Within r²SCAN, Co substituting for Rh at the (110) antiphase boundary in Al1 Rh1 (space group Pm-3m, no. 221) (shift vector 1/2[1-11], laterally offset from the ideal fault structure) (remark: not checked against measurements) is found to have a segregation energy (on the site nearest the fault plane, negative if bound) of 0.110 eV and a segregation energy (on the lowest site near the fault, negative if bound) of 0.101 eV.

A fluorine dopant on an oxygen site complexed with a barium dopant on a hafnium site in monoclinic HfO2 (space group P21/c, no. 14) (charge 0, spin 1/2, on the O site with 3 Hf at a mean 2.08 Å, about C1 symmetry, nucleus: Hf with 7 O at 2.00 to 2.76 Å, 2.76 Å from the atom with the most spin) was studied in DD-PBE0 on HSE06 geometries (remark: this charge is never the stable one; the isotropic part lacks core polarization), where its isotropic ¹⁷⁷Hf hyperfine coupling a equals -14.7 MHz and its axial ¹⁷⁷Hf hyperfine coupling b (A∥ = a + 2b) equals 0.32 MHz.

The reaction Al-O + H2 → Al-H + H-O of one molecule with one Al-O bond in a-Zr2Al2O7 (single typical site, bond length 1.73 Å, target Al coordination: 4 O, leaving O coordination: 2 Al and 1 Zr, angles to the bond at O: 117°, 130°) was studied in transition-state theory on r²SCAN+rVV10 (remark: not checked against measurements; a learned potential made the glass; other bonds change too; may be several orders of magnitude too high; the search is unsure in glasses with a metal; includes the molecule's move from another atom, where it may react more easily; rough, as the saddle's unstable mode wasn't resolved; the attacked bond doesn't fully break; no tunnelling or back reaction), where its log10 of the rate constant in s⁻¹ (once the molecule is beside the bond, 25 °C) equals -3.0.

A Ga atom (bonded to 5 O; 3.59 Å from the defect) at an O vacancy (charge 0; the missing O was bonded to 3 Ga; nearest metals Ga at 1.6 Å, Ga at 1.7 Å, Ga at 2.1 Å, Zn at 2.8 Å and Ga at 3.0 Å) in non-crystalline Ga-Zn oxide of metal composition Ga:Zn = 5:1 was studied in r²SCAN (remark: such values missed their lab check; a learned potential made the glass), where its quadrupole coupling C_Q of ⁷¹Ga equals 22.0 MHz and its field-gradient asymmetry η equals 0.41.

Within r²SCAN+rVV10, (Be, Sn)-codoped AlN in the rocksalt structure (25% and 25% of cation sites, respectively) (relaxed lattice parameters and positions (zero stress), one Al24Be12Sn12N48 SQS, no configurational averaging) is found to have a mean Bader charge of Al of 2.53 e, a mean Bader charge of Sn of 2.24 e, a mean Bader charge of Be of 1.73 e and a mean Bader charge of N of -2.26 e.

Within r²SCAN+rVV10, a surface P atom (bonded to 3 In, and to Hf of the adsorbate; 0.1 Å below the adsorbate-free surface's top heavy atom) beside intact adsorbed Hf(NMe2)4 on InP(110) (clean surface) (surface coverage 0.68 nm⁻²) is found to have a shortest bond length P-In of 2.52 Å, a longest bond length P-In of 2.55 Å and a bond length P-Hf (to the adsorbate) of 2.84 Å.

A cobalt dopant on a boron site in c-BN (total magnetic moment 2 μB for q = 0 and 3 μB for q = -1) was studied in DD-r²SCAN, where its transition level above valence band (0/-1) equals 2.33 eV and its transition level below conduction band (0/-1) equals 4.34 eV.

a Si dangling bond (backed by two Si and one Ge) with added NH2 near the interface of HfO2/SiO2 on Si0.75Ge0.25(001) strained to Si (interface 1 (upper (001) face of Si0.75Ge0.25 under SiO2), 0.5 Å into Si0.75Ge0.25) was studied in HSE (remark: one site in one model; the site was built around H, so may be tight; a lower structure may be missing; its depth differs with its charge; not checked against measurements), where its passivation reaction energy (negative if exothermic) exchanging atoms with N2 molecules and H2 molecules (Fermi level at mid-gap of Si0.75Ge0.25) equals -2.40 eV and its passivation reaction energy (negative if exothermic) from NH3, releasing 1/2 H2 (Fermi level at mid-gap of Si0.75Ge0.25) equals -1.29 eV.

Within HSE, silver in an interstitial position in ordered Hf0.5Zr0.5O2 (space group P-1, no. 2) (ordered alloy) (remark: a lower state may be missing; the carriers may be the host's own; less sure for a partly filled d or f shell; the host's gap may be too narrow; this method missed its lab check) is found to have a transition level above valence band (+3/+2) of 1.19 eV, a transition level below conduction band (+3/+2) of 4.26 eV, a transition level above valence band (+2/+1) of 1.56 eV, a transition level below conduction band (+2/+1) of 3.89 eV, a transition level above valence band (+1/-1) of 4.71 eV and a transition level below conduction band (+1/-1) of 0.74 eV.

Within r²SCAN+rVV10, a potassium dopant on an antimony site in stibnite Sb2S3 (space group Pnma, no. 62) (4c site, 6-fold coordinated by sulfur, average site–S distance 2.84 Å) is found to have a Bader charge of the K atom (defect charge 0) of 0.79 e and a Bader charge of the K atom (defect charge -2) of 0.80 e.

a bilayer of SnSSe (S-Sn-Se from the bottom) in AbC BcA stacking (sites labeled bottom to top, uppercase for anions and lowercase for cations) was studied in HSE06 on r²SCAN+rVV10 geometries (remark: not checked against measurements), where its valence band maximum relative to the vacuum above (at 0.04 of the way from Γ to M) equals -6.304 eV, its share of the valence band maximum on layer 1 from the bottom equals 100 %, its share of the valence band maximum on layer 2 from the bottom equals 0.00 %, its conduction band minimum relative to the vacuum above (at M) equals -4.978 eV, its share of the conduction band minimum on layer 1 from the bottom equals 19 % and its share of the conduction band minimum on layer 2 from the bottom equals 81 %.

A surface Ta atom (bonded to 5 N and H, and to C of the adsorbate; 0.7 Å below the adsorbate-free surface's top heavy atom) beside intact adsorbed Pt(MeCp)Me3 on clean (100) facet of the cubic polymorph of TaN (distorted structure) (surface coverage 0.65 nm⁻²) was studied in r²SCAN on r²SCAN+rVV10 geometries (remark: the thin slab distorts; the surface is metastable, as it has a lower form; partly dissociated, with a bond stretched by over 18%), where its Bader charge of Ta (ground state) equals 1.89 e and its Bader charge of Ta (with the core hole, counting its charge) equals 1.39 e.

Within r²SCAN, an extra Ge atom in amorphous sp²-bonded BN (mean over the most stable site of each cell) (remark: not checked against measurements; the glass is a bond-switching model; the guest binds to a flaw of the glass in some cells) is found to have a transition level above valence band (+2/0) of 0.58 eV.

Within r²SCAN+rVV10, the band of the bend of OH bonded to Si (mixed with the Si-O stretch of OH bonded to Si; the higher in wavenumber of 2 such; one mode per cell) at the reacting site before the step O-HfCl3* + NH3 → O-HfCl2(NH2)* + HCl (earlier: HfCl4 binds at O-H and loses Cl as HCl) on low-cristobalite SiO2(101) (single-silanol coverage: 4.9 nm⁻²) (simulation cell of 1.6 nm²) (remark: not checked against measurements) is found to have an infrared intensity (per cell, field normal to the surface) of 59 km/mol.

A zinc dopant on a gallium site complexed with a magnesium dopant on a gallium site in wurtzite GaN (charge 0, spin 1, about Cs symmetry, nucleus: N with 3 Ga at 1.92 to 1.94 Å and 1 Zn at 2.01 Å, 3.22 Å from the atom with the most spin, mean of 2 alike) was studied in PBEsol on HSE06 geometries (remark: probably depends on the cell's size; not a gapped ground state in this method; the sign means little, as η is near 1), where its quadrupole coupling eQVzz/h of ¹⁴N equals -0.15 MHz.

Within HISS, a Ga vacancy near the interface of pseudomorphic Al0.5Ga0.5N on GaN(0001) (3.5 Å into the Al0.5Ga0.5N from interface 2, the N face, (000-1), of GaN against Al0.5Ga0.5N, at a site bonded to 4 N) (remark: one site in one model; a broken-symmetry spin state; the same calculation in HSE06 missed its lab check) is found to have an effective correlation energy U (charge 0) of 0.28 eV.